## WMoN4 (No. 44)
DFT-r2SCAN results
formation energy: -0.4 eV/atom

## Li2YbGeS4 (No. 121)
r²SCAN+rVV10 results
formation energy: -1.4 eV/atom

## Sc2RhO5 (No. 9)
DFT-HSE06 results
formation energy: -2.6 eV/atom

## NiSi2Se5F (Pc)
r²SCAN+rVV10 results
formation energy: -0.8 eV/atom

## PdAs2S4 (No. 14)
r²SCAN+rVV10 results
formation energy: -0.3 eV/atom

## LiFeV2O7 (Cc)
r²SCAN+U results
formation energy: -2.2 eV/atom

## MnIr (No. 141)
DFT-r2SCAN results
formation energy: -0.4 eV/atom

## HfRh4In3 (No. 139)
DFT-r2SCAN results
formation energy: -0.7 eV/atom

## ThMn3Ga2 (No. 191)
DFT-r2SCAN results
formation energy: -0.3 eV/atom

## InSbO3 (No. 62)
r²SCAN+rVV10 results
formation energy: -1.6 eV/atom

## CuPtS2 (No. 141)
r²SCAN+rVV10 results
formation energy: -0.2 eV/atom

## Pb3YbSn2S8 (No. 1)
r²SCAN+rVV10 results
formation energy: -0.8 eV/atom

## CuMgAlTe3 (No. 14)
r²SCAN+rVV10 results
formation energy: -0.5 eV/atom

## Sn2Se7 (No. 162), no spin
r²SCAN+rVV10 results
formation energy: -0.2 eV/atom

## SrSn2O5 (No. 63)
DFT-r2SCAN results
formation energy: -2.1 eV/atom

## Y3BiO6 (No. 2)
r²SCAN+rVV10 results
formation energy: -3.2 eV/atom

## LaYTiO5 (No. 62)
r²SCAN+rVV10 results
formation energy: -3.7 eV/atom

## ZnMoN2 (R3m)
DFT-r2SCAN results
formation energy: -0.4 eV/atom

## AgGaS2 (I4/mcm)
DFT-r2SCAN results
formation energy: -0.6 eV/atom
experiment: AgGaS2 (I-42d): formation enthalpy = -0.7846 eV/atom (298 K, EMF)

## Rh2WO7 (No. 14)
r²SCAN+rVV10 results
formation energy: -1.5 eV/atom

## LiScP8 (No. 2)
DFT-r2SCAN results
formation energy: -0.5 eV/atom

## Ca3PtAs2 (No. 62)
DFT-r2SCAN results
formation energy: -1.2 eV/atom

## Ba2HfOS3 (No. 71)
DFT-r2SCAN results
formation energy: -2.6 eV/atom

## LaTiAs2 (No. 62)
r²SCAN+rVV10 results
formation energy: -1.4 eV/atom

## Pt3Ge5 (No. 62)
DFT-r2SCAN results
formation energy: -0.3 eV/atom

## ScGeO2(BO3) (No. 58)
DFT-r2SCAN results
formation energy: -2.6 eV/atom

## InNbS2 (P-6m2)
DFT-r2SCAN results
formation energy: -1.0 eV/atom

## Ta3Ni2Ga (P2/m)
DFT-r2SCAN results
formation energy: -0.3 eV/atom

## Ba5Ti2Re2O13 (No. 63)
DFT-HSE06 results
formation energy: -2.7 eV/atom

## Zn3AlCrN4 (No. 14)
DFT-r2SCAN results
formation energy: -0.5 eV/atom

## SnNbSe4 (No. 10)
optB86b-vdW results
formation energy: -0.6 eV/atom

## B (C2), no spin
DFT-r2SCAN results
formation energy: 0.4 eV/atom
experiment: B (amorphous): formation enthalpy = 0.9 kcal/mol (298 K, relative to crystalline beta boron)